r2SCAN meta-GGA predicts that Na2Sr4(O2)5(100) surface [No. 15] has an ionisation energy of 3.08 eV.